First-principles data

Within PBEsol on HSE06 geometries, the N-As pair ($\mathrm{N_{C}}$–$\mathrm{As_{Si}}$) in 4H-carborundum (P6$_3$mc, hexagonal) (4H polytype, charge +1, spin 1/2, on the hexagonal site of C and the quasi-cubic site of Si, about Cs symmetry, nucleus: C with 3 Si at 1.88 to 1.90 Å and 1 As at 1.92 Å, 1.92 Å from the atom with the most spin) is found to have an isotropic HFCC for ¹³C of 8.72 MHz, a dipolar ¹³C hyperfine coupling constant T (A∥ = a$_{iso}$ + 2T) of 5.95 MHz and a spin-up minus spin-down electron count in the atom's Voronoi cell of 0.062 electrons.